{"formula": "amorphous HfO2 with 6.7 OH per nm²", "case": "HfI4 adsorbed on a full inhibitor layer of butanethiol (bound by BuSH + OH* → C4H9S* + H2O; 3.3 per nm²), less one molecule per cell,, 1.19 nm² cell", "xc": "transition-state theory on r²SCAN+rVV10", "remark": "not checked against measurements; one patch of a glass that a learned potential made; with estimated vibrations", "Arrhenius activation energy of molecular desorption (250 °C) [eV]": 1.60, "log10 of the prefactor of molecular desorption in s⁻¹ (250 °C)": 18.9, "log10 of the rate constant of molecular desorption in s⁻¹ (150 °C)": -0.2, "log10 of the rate constant of molecular desorption in s⁻¹ (250 °C)": 3.5, "log10 of the rate constant of molecular desorption in s⁻¹ (350 °C)": 5.9}
{"formula": "aqueous equilibrium [MoO3(OH)]⁻ + C2H5NO2 ⇌ [MoO3(C2H4NO2)(H2O)]⁻", "case": "ligand, in any protonation state: glycinate", "xc": "LC-ωPBE-D3(BJ)/SMD//B3LYP-D4 with no outer waters", "remark": "not checked against measurements, and ωB97M-V/SMD's mean absolute error on binding constants is 8.1 log units", "log10 of the equilibrium constant at 25 °C": -1.8}
{"formula": "amorphous InGaZnO4", "case": "In atom (bonded to 5 O; 3.99 Å from the defect) at interstitial H (charge -1; as a hydroxyl; nearest metals Zn at 2.4 Å, Zn at 2.5 Å, Zn at 2.6 Å, In at 2.6 Å and Ga at 2.8 Å)", "xc": "DFT-r2SCAN", "remark": "such values missed their lab check, which had only other elements; a learned potential made the glass; it may ionize in a larger cell; metals trap two of the electrons, and in HSE06 such forms are almost never as stable as charge +1", "quadrupole coupling C_Q of ¹¹⁵In [MHz]": 109, "field-gradient asymmetry η": 0.31}
{"formula": "beta-Si3N4", "sg": "P63/m", "case": "nearest-neighbor O_N–Ge_Si pair, charge 0, spin 1/2, on the N site with 3 Si at a mean 1.73 Å, about Cs symmetry, nucleus: O with 2 Si at 1.64 Å, part of the defect, 3.21 Å from the atom with the most spin", "xc": "DFT-HSE06", "remark": "this charge is never the stable one", "principal ¹⁷O hyperfine value (smallest in size) [MHz]": 0.07, "principal ¹⁷O hyperfine value (middle in size) [MHz]": 0.44, "principal ¹⁷O hyperfine value (largest in size) [MHz]": 0.47, "core-polarization part of the isotropic ¹⁷O hyperfine coupling [MHz]": -0.01}
{"formula": "isolated O⁰–Hg⁰ atom pair", "case": "lowest-energy state found, zero impact parameter, as a function of c.m. collision energy", "xc": "scalar-relativistic LDA", "remark": "not checked against measurements", "distance of closest approach (at 1000 eV) [Å]": 0.4974, "distance of closest approach (at 3000 eV) [Å]": 0.3357}
{"formula": "molybdenite (MoS2)", "sg": "P63/mmc", "case": "Ti_i, Δμ_i = 0 for all elements, relative to the elemental phases", "xc": "r²SCAN+rVV10 with HSE06 band edges", "remark": "a lower state may be missing; not checked against measurements", "formation energy with Fermi level in mid gap [eV]": 0.32, "most stable charge with Fermi level in mid gap [e]": 2}
{"formula": "α-cristobalite SiO2(101) with 4.9 single silanols per nm²", "case": "reaction O-Hf(C5H5)(NMe2)2* + O → O-Hf(C5H5)(NMe2)(NMeCH2)* + OH (hydrogen abstraction by a radical; following O-H* + HfCp(NMe2)3 → O-Hf(C5H5)(NMe2)2* + HNMe2; the grafted Hf is bonded to one O of the surface), 1.63 nm² cell", "xc": "r²SCAN+rVV10", "zero-point correction to the reaction energy (from the separated reactants to the separated products) [eV]": -0.15}
{"formula": "vacancy-compensated Be-doped wurtzite Al0.75Sc0.25N (Be on 6.25% of cation sites, vacancies on 2.08% of N sites)", "case": "fully relaxed, single Al33Sc12Be3N47 SQS", "xc": "r²SCAN+rVV10", "longitudinal sound speed along c at open circuit [km/s]": 9.33}
{"formula": "gas-phase reaction SnCl2 + HF → SnFCl + HCl", "xc": "ωB97M(2)//PBE0-D3(BJ)", "remark": "not checked against measurements; the saddle lies below the separated products; the reactants first form a complex; the barrier from the reactants' complex may be much higher", "activation enthalpy at 298 K (one step, from separated reactants) [kJ/mol]": -5.3}
{"formula": "elementary step CH2* + * → CH* + H* on tetragonal MoSi2(112) with Si termination", "xc": "rev-vdW-DF2", "remark": "this method missed its lab check", "activation barrier from the adsorbed reactant [eV]": 0.72}
{"formula": "CH2CHCH/Pt(111) adsorption system", "xc": "rev-vdW-DF2", "shortest bond from adsorbate C to surface Pt [Å]": 2.03, "C-H bond length within the adsorbate [Å]": 1.10, "longest C-C bond length within the adsorbate [Å]": 1.50}
{"formula": "amorphous Ta2O5 with 4.7 OH/nm²", "case": "reaction Ru(tmm)(CO)3 → Ru(tmm)(CO)2* + CO (Ru(tmm)(CO)3 = tricarbonyl(trimethylenemethane)ruthenium) at a full inhibitor layer of acetylacetone (enol) (bound by Hacac + OH* → C5H7O2* + H2O; 3.1 per nm²), 1.27 nm² slab cell, gas phase at 10 Pa", "xc": "transition-state theory on r²SCAN+rVV10", "remark": "not checked against measurements; an unconfirmed saddle; one patch of a glass that a learned potential made; the slab has a lower form; with estimated vibrations", "log10 of the net rate per site in s⁻¹, ignoring competing reactions (150 °C)": -17.1, "log10 of the net rate per site in s⁻¹, ignoring competing reactions (250 °C)": -14.0, "log10 of the net rate per site in s⁻¹, ignoring competing reactions (350 °C)": -11.9}
{"formula": "an isolated pair of neutral Ti and Ag atoms", "case": "lowest electronic state found, positive if the Ag end is positive", "xc": "scalar-relativistic r²SCAN", "dipole moment (1.2 Å apart) [D]": -3.13, "dipole moment (1.3 Å apart) [D]": -3.50, "dipole moment (1.4 Å apart) [D]": -0.49, "dipole moment (1.5 Å apart) [D]": -0.86, "dipole moment (1.6 Å apart) [D]": -1.19, "dipole moment (1.8 Å apart) [D]": -1.68}
{"formula": "first intermediate formed when water, aided by H2SO4, cleaves the Si-N bond of the silicon nitride model cluster SiF3-NHSiH3 in aqueous solution", "case": "3 further explicit waters, etchant at 1 mol/L, its parts already together, associative path; at this point: adduct", "xc": "ωB97M-V/SMD//B3LYP-D4", "Si-N Wiberg bond order (bond to the leaving group)": 0.72, "intrinsic atomic orbital charge on the central Si [e]": 1.99, "intrinsic atomic orbital charge on the leaving N [e]": -1.17, "Si-O Wiberg bond order (new bond)": 0.58}
{"formula": "O vacancy near the interface of amorphous HfO2 on one-layer WS2", "case": "6.1 Å into the amorphous HfO2 from interface 1, total charge +1, reaction: H in the O vacancy → the vacancy + H on a nearby anion", "xc": "r²SCAN+rVV10 + transition-state theory with a kT/h prefactor", "remark": "one path at one site in one model; not checked against measurements", "log10 of the zero-point-corrected forward rate per second (at 125 °C)": -21.6, "log10 of the zero-point-corrected forward rate per second (at 400 °C)": -7.3}
{"formula": "cubic In2O3", "case": "vanadium on the In site, Wyckoff position 24d, coordinated by 6 O at an average distance of 2.19 Å", "xc": "DD-RSH-CAM", "remark": "this method missed its lab check on levels", "zero phonon line (hole capture at charge +1) [eV]": 1.71, "relaxation energy (hole capture at charge +1) [eV]": 1.26, "mean phonon energy (hole capture at charge +1) [meV]": 67, "lower bound on the Huang Rhys factor (hole capture at charge +1)": 18.9, "classical barrier to nonradiative capture (hole capture at charge +1) [eV]": 0.04}
{"formula": "gas-phase dissociative electron attachment e⁻ + Ru(allyl)Br(CO)2 → RuBr(CO)2⁻ + allyl", "xc": "B2GP-PLYP-D3(BJ)//ωB97X-D3(BJ)", "remark": "not checked against measurements", "thermochemical threshold energy at 0 K [eV]": -0.61}
{"formula": "Al centre with 3 N(CH3)2 groups adsorbed at the Al/Rh-terminated (110) face of RhAl", "xc": "r²SCAN+rVV10//rev-vdW-DF2", "remark": "the same calculation in rev-vdW-DF2 missed its lab check on binding energies", "harmonic free energy of adsorption at 10 Pa (200 °C) [eV]": -1.41, "harmonic free energy of adsorption at 10 Pa (300 °C) [eV]": -1.11, "harmonic free energy of adsorption at 10 Pa (400 °C) [eV]": -0.81}
{"formula": "oxygen vacancy close to the Si(001)–SiO2 interface in structural model 2", "case": "depth 3.9 Å from interface 1 into amorphous SiO2, site bonded to 2 Si, E_F at VBM(Si), relative to gas-phase O2 molecules", "xc": "DFT-HSE06", "remark": "one site in one model; not checked against measurements", "formation energy (charge 0) [eV]": 5.34}
{"formula": "insertion MoO2I2(g) + SiH2(g) → MoO2(SiH2I)I(g)", "xc": "r²SCAN-D4//ωB97X-D3(BJ)", "remark": "the same calculation in ωB97M-V missed its lab check on transition metals' reaction enthalpies; a species has a lower, rearranged form; the bond is only partly broken in the product", "reaction enthalpy at 298 K [kJ/mol]": -198.0}
{"formula": "bare Ru(0001)", "case": "reaction Hf(OtBu)4 → Hf(OtBu)3* + OtBu* (Hf(OtBu)4 = tetrakis(tert-butoxo)hafnium), 1.57 nm² cell, gas at 10 Pa", "xc": "transition-state theory on optB88-vdW//r²SCAN+rVV10", "remark": "r2SCAN+rVV10 missed its lab check on sticking probabilities; a lower path may exist; crowded by its periodic images; the saddle may be that of another motion", "log10 of the rate constant of the reaction from the adsorbed state in s⁻¹ (250 °C)": 9.3}
{"formula": "Ni(CH2CHCH2)Cp adsorbed on Si-terminated NiSi2(111) precovered with 5.2 I per nm²", "case": "in-plane cell area 1.15 nm²", "xc": "RPBE//rev-vdW-DF2", "remark": "the same calculation in rev-vdW-DF2 missed its lab check on clean surfaces; it binds differently on the clean surface", "change in adsorption energy from the clean surface (positive if weaker) [eV]": 0.85}
{"formula": "a-InZnO (In:Zn = 1:1)", "case": "O atom (bonded to 2 In and 2 Zn at 2.06 to 2.41 Å), pristine, quenched model 1", "xc": "r²SCAN with semicore states", "remark": "such values missed their lab check; a learned potential made the glass", "quadrupole coupling C_Q of ¹⁷O [MHz]": -1.40}
{"formula": "the reaction NH3* → NH2* + H* on Mo(110) precovered with 2.7 N(CH3)2 per nm²", "case": "1.12 nm² cell", "xc": "harmonic transition-state theory on RPBE//rev-vdW-DF2", "remark": "any barrier to entering the layer is left out", "log10 of the reaction probability per collision from the gas (300 °C, if the layer doesn't block it)": -5.2}